DFT results

Q: What does RPBE ΔSCF on r2SCAN+rVV10 geometries give for a surface Co atom (bonded to 9 Co, and to O of the adsorbate; 0.1 Å above the adsorbate-free surface's top heavy atom; one of 3 alike) beside the adsorbed product of the step MoO2Cl2 → MoO2Cl* + Cl* on bare Co(0001) (coverage 1.19 per nm²) (remark: its lab check passed, but had no case like this; its calibration, in a metal, may not carry over; the product may have lower forms; about the mean of a spin-split line)?
A: The core-level Co 2p3/2 binding energy (from the Fermi level, calibrated to one measured line) is 778.11 eV.